First-principles data

compound & space group & functional & electron effective mass [m₀] \\
\hline
Ba$_{2}$HfPbO$_{6}$ & P4/mmm, no. 123 & DFT-LDA & 0.21 \\